| crystal | space group | theory | V/N [A^3/atom] |
|---|---|---|---|
| SrZnAl$_{3}$ | I4mm | r2SCAN meta-GGA | 21.0 |